First-principles data

## monoclinic LuAlTa₂O₈ (lutetium aluminum tantalum oxide) (#10)
r2SCAN+rVV10 results
heat of formation: -3.32 eV/atom

## orthorhombic Na₃Br₂Cl (#63)
PBEsol results
heat of formation: -1.71 eV/atom

## hexagonal intermetallic Sc₃Cu₂Zn₃ (#189)
rev-vdW-DF2 results
remark: doubtful: it includes the strain energy of another functional's geometry
heat of formation: -0.32 eV/atom

## trigonal intermetallic Pt₉Al₂Sn (#164)
AM05 results
remark: doubtful: it includes the strain energy of another functional's geometry
heat of formation: -0.59 eV/atom

## tetragonal Cs₂RuBr₅Cl (#107)
MACE-MPA-0 (machine-learned potential) results
heat of formation: -1.22 eV/atom

## Hf2CO (I41/amd)
SevenNet-l3i5 (machine-learned potential) results
heat of formation: -1.71 eV/atom

## TiTa2Nb3N6 (P3m1)
LDA results
heat of formation: -1.86 eV/atom

## Ba2AgO4 (I4/mmm)
HSE06 results
heat of formation: -1.45 eV/atom

## orthorhombic Sn₃PbSe₂Te₂ (#42)
PBEsol results
heat of formation: -0.35 eV/atom

## monoclinic GaAl₂B₂N₅ (#8)
PET-MAD-S 1.6 (machine-learned potential) results
heat of formation: -1.06 eV/atom

## tetragonal Pb₂SnSSe₂ (#107)
PBEsol results
heat of formation: -0.51 eV/atom

## Au2AgZn (P4/mmm)
PET-OMat-S (machine-learned potential) results
heat of formation: -0.17 eV/atom